DFT results

Sc3Rh2In3 in P-62m | DFT-HSE06 | computed energy band gap 0.00 eV